Calculated properties

compound  case  functional  remark  result
hydroxylated monoclinic HfO2(001) surface (7.6 bridging OH/nm²)  C atom (in C8H24N4Ta; bonded to 3 H and N; one of 8 alike) of the adsorbed product of the step O-H* + Ta(NMe2)5 → O-Ta(NMe2)4* + HNMe2, at a coverage of 0.95/nm²  PBEsol ΔSCF on r²SCAN+rVV10 geometries  not checked against measurements; the product may have lower forms  C 1s CLS relative to the C bound to 3 H and N in gas-phase PDMAT -0.20 eV
α-cristobalite SiO2(101) slab bearing 4.9 single silanols (≡Si-OH) per square nanometer of surface  band of the O-H stretch of hydrogen-bonded OH bonded to Si (one mode per cell) at the reacting site after the step O-MoOCl3* + NH3 → O-MoOCl2(NH2)* + HCl (earlier: MoOCl4 binds at O-H and loses Cl as HCl), in-plane cell area of 1.6 nm²  DFT-PBEsol  such values missed their lab check in r2SCAN+rVV10; the product may have lower forms  vibrational frequency in the harmonic approximation 3216 cm-1